First-principles data

An In atom (bonded to 5 O at 2.07 to 2.21 Å) in InGaZnO4 in the amorphous state (pristine structure from quench run 1) was studied in HSE06 on r2SCAN geometries (remark: such values missed their lab check, which had only other elements; a learned potential made the glass; the sign means little, as η is near 1), where its ¹¹⁵In nuclear quadrupole coupling constant (C_Q) equals -172 MHz.